DFT results

vdW-DF-C09 predicts that the V_Zn^{0} defect (site 1 of 3) in monoclinic MgHgZn3S5 (space group No. 8) (30-site supercell, all Δμ = 0 relative to the elemental phases) (remark: doubtful: it includes the strain energy of another functional's geometry) has an E_form of 4.03 eV.

PET-OMat-S (machine-learned potential) predicts that the Fe_Te^{0} defect in β-FeTe (32-atom simulation cell, Te-rich chemical potentials) (remark: doubtful: it includes the strain energy of another functional's geometry) has an E_form of 2.64 eV.

PET-MAD-S 1.6 (machine-learned potential) gives the Mo_W^{0} defect in hexagonal WMoN2 (space group No. 194) (32-site supercell, all Δμ = 0 relative to the elemental phases) an E_form of -0.59 eV.

PET-OMAD-S (machine-learned potential) predicts that the Y_i^{0} defect in cubic YB6 (space group No. 221) (28-atom simulation cell, Y-rich chemical potentials) has an E_form of 3.08 eV.

PBE gives the V_N^{0} defect in δ-WN (36-atom simulation cell, W-rich chemical potentials) an E_form of -0.58 eV.

PBEsol predicts that the In_Cd^{0} defect in defect chalcopyrite CdIn2Se4 (35-site supercell, all Δμ = 0 relative to the elemental phases) has an E_form of 0.72 eV.

r2SCAN gives the V_Si^{0} defect (site 2 of 5) in tetragonal W2MoGeSi5 (space group No. 107) (36-site supercell, all Δμ = 0 relative to the elemental phases) (remark: doubtful: it includes the strain energy of another functional's geometry) an E_form of 1.91 eV.

SevenNet-l3i5 (machine-learned potential) predicts that the V_Si^{0} defect (site 1 of 3) in trigonal Ge5Si3 (space group No. 156) (32-atom simulation cell, Ge-rich chemical potentials) has an E_form of 1.88 eV.

LDA gives a neutral Ga vacancy in InGaAsBi (space group R3m) (28-atom cell, from the pure elements) (remark: doubtful: it includes the strain energy of another functional's geometry) an E_form of 2.01 eV.

PBEsol predicts that the Va_O^{0} defect (1-fold site) in tetragonal PbVO3 (space group No. 99) (30-site supercell, all Δμ = 0 relative to the elemental phases) has an E_form of 4.52 eV.

PBEsol gives a neutral Si vacancy (site 7 of 8) in HfTi2NbSi8 (space group Pm) (24-atom cell, from the pure elements) an E_form of 1.32 eV.

WC predicts that the C_Si^{0} defect (next to 2 C) in tetragonal Si3C (space group No. 115) ((001) biaxial strain ε = +1.2%, 32-atom cell, C-rich limit) (remark: doubtful: it includes the strain energy of another functional's geometry) has an E_form of 2.69 eV.